DFT results

amorphous Si3N4 with 4.3 NH2 and 4.3 NH per nm², reaction N-H* + IiPr → N* and (IiPr·H)* (IiPr = 1,3-diisopropylimidazol-2-ylidene), 2.33 nm² cell, gas at 10 Pa by transition-state theory on rev-vdW-DF2//r²SCAN+rVV10 (remark: this method missed its lab check on sticking probabilities; its edge-sharing tetrahedra may be unusually reactive; one patch of a glass that a learned potential made; the product can fall back, so it assumes a further step that takes 1 s; the slab has a lower form) → log10 of net reaction events per site per second at 150 °C, disregarding competing reactions -6.6, log10 of net reaction events per site per second at 250 °C, disregarding competing reactions -8.0, log10 of net reaction events per site per second at 350 °C, disregarding competing reactions -9.0, log10 of net reaction events per site per second at 450 °C, disregarding competing reactions -9.6
amorphous Al$_{2}$O$_{3}$ with 7.2×10¹⁴ OH/cm², reaction O-H* + MoCl5 → O-MoCl4* + HCl at a full inhibitor layer of butanoic acid (bound by nPrCOOH + OH* → C4H7O2* + H2O; 4.5 per nm²), less one molecule per cell,, in-plane cell area 1.11 nm², pressure of the gas 10 Pa by transition-state theory on rev-vdW-DF2//r²SCAN+rVV10 (remark: not checked against measurements; a surface atom is drawn up, over an unknown barrier; an unconfirmed saddle; one patch of a glass that a learned potential made; the reference layer relaxed to a lower form; the separated products may be too high; the slab has a lower form; with estimated vibrations) → log10 of net reaction events per site per second at 250 °C, disregarding competing reactions -6.9, log10 of net reaction events per site per second at 400 °C, disregarding competing reactions -5.4, log10 of net reaction events per site per second at 550 °C, disregarding competing reactions -4.4
SiOCH, modeled as methylated amorphous SiO$_{2}$ with 2.8 Si-CH$_{3}$ and 1.4 OH per nm², reaction O-H* + Ru(tmm)(CO)3 → O-Ru(CO)3(tmm·H)* (Ru(tmm)(CO)3 = tricarbonyl(trimethylenemethane)ruthenium) at a full inhibitor layer of benzoic acid (bound by PhCOOH + OH* → C7H5O2* + H2O; 0.7 per nm²), in-plane cell area 1.45 nm², pressure of the gas 10 Pa by transition-state theory on r²SCAN+rVV10 (remark: not checked against measurements; one patch of a glass that a learned potential made; the product can fall back, so it assumes a further step that takes 1 s; the slab may have a lower form; with estimated vibrations) → log10 of net reaction events per site per second at 150 °C, disregarding competing reactions -19.7, log10 of net reaction events per site per second at 250 °C, disregarding competing reactions -18.6, log10 of net reaction events per site per second at 350 °C, disregarding competing reactions -17.8
bare Ru(0001), reaction HfCp2Cl2 → Hf(C5H5)2Cl* + Cl* (HfCp2Cl2 = dichlorobis(cyclopentadienyl)hafnium) at a full inhibitor layer of aniline (bound by aniline → C6H6N* + ½ H2; 1.9 per nm²), less one molecule per cell,, 1.57 nm² cell, gas at 10 Pa by transition-state theory on r²SCAN+rVV10 (remark: not checked against measurements; an unconfirmed saddle; with estimated vibrations) → log10 of net reaction events per site per second at 150 °C, disregarding competing reactions 4.1, log10 of net reaction events per site per second at 250 °C, disregarding competing reactions 4.1, log10 of net reaction events per site per second at 350 °C, disregarding competing reactions 3.6
pristine W(110), reaction Mo(NtBu)2(NMe2)2 → Mo(NtBu)2(NMe2)* + NMe2* (Mo(NtBu)2(NMe2)2 = bis(tert-butylimido)bis(dimethylamido)molybdenum), in-plane cell area 1.48 nm², pressure of the gas 10 Pa by transition-state theory on optB88-vdW//r²SCAN+rVV10 (remark: r2SCAN+rVV10 missed its lab check on sticking probabilities; a higher saddle may lie on the way; the saddle may be that of another motion) → log10 of net reaction events per site per second at 150 °C, disregarding competing reactions 4.2, log10 of net reaction events per site per second at 250 °C, disregarding competing reactions 4.1, log10 of net reaction events per site per second at 350 °C, disregarding competing reactions 4.1, log10 of net reaction events per site per second at 450 °C, disregarding competing reactions 4.0
amorphous HfO$_{2}$ with 6.7×10¹⁴ OH/cm², reaction [C2H3O2]* + HfCp2Cl2 → Cl* + [C2H3O2]Hf(C5H5)2Cl* (HfCp2Cl2 = dichlorobis(cyclopentadienyl)hafnium) at a full inhibitor layer of acetic acid (bound by AcOH + OH* → C2H3O2* + H2O; 6.7 per nm²), less one molecule per cell,, in-plane cell area 1.19 nm², pressure of the gas 10 Pa by transition-state theory on optB88-vdW//r²SCAN+rVV10 (remark: not checked against measurements; an unconfirmed saddle; one patch of a glass that a learned potential made; the product can fall back, so it assumes a further step that takes 1 s; with estimated vibrations) → log10 of net reaction events per site per second at 150 °C, disregarding competing reactions -14.5, log10 of net reaction events per site per second at 250 °C, disregarding competing reactions -14.4, log10 of net reaction events per site per second at 350 °C, disregarding competing reactions -14.2
clean (100)-oriented TiN surface, reaction [C4H9S]* + MoO2Br2 → Br* + [C4H9S]MoO2Br* at a full inhibitor layer of butanethiol (bound by BuSH → C4H9S* + ½ H2; 5.6 per nm²), less one molecule per cell,, in-plane cell area 1.78 nm², pressure of the gas 10 Pa by transition-state theory on rev-vdW-DF2//r²SCAN+rVV10 (remark: not checked against measurements; a higher saddle may lie on the way; from a constrained structure, not a true saddle; in the adsorbed product the ligand only bridges to the surface; its electronic state is in doubt; other bonds change too; the product can fall back, so it assumes a further step that takes 1 s; the reference layer relaxed to a lower form; the top may be a constrained point on the way into the layer; with estimated vibrations) → log10 of net reaction events per site per second at 250 °C, disregarding competing reactions -4.8, log10 of net reaction events per site per second at 400 °C, disregarding competing reactions -4.1, log10 of net reaction events per site per second at 550 °C, disregarding competing reactions -5.4
bare Cu(111), reaction RuO4 → RuO3* + O* at a full inhibitor layer of trichloro(propyl)silane (bound by Si(nPr)Cl3 → SiC3H7Cl2* + Cl*; 2.0 per nm²), 1.48 nm² cell, gas at 10 Pa by transition-state theory on rev-vdW-DF2//r²SCAN+rVV10 (remark: not checked against measurements; from a constrained structure, not a true saddle; the inhibitors move aside, over an unknown barrier; the rate leaves out the wait in a deeper state, so may be far too fast; the top may be a constrained point on the way into the layer; with estimated vibrations) → log10 of net reaction events per site per second at 150 °C, disregarding competing reactions 1.8, log10 of net reaction events per site per second at 250 °C, disregarding competing reactions 1.5, log10 of net reaction events per site per second at 350 °C, disregarding competing reactions 1.4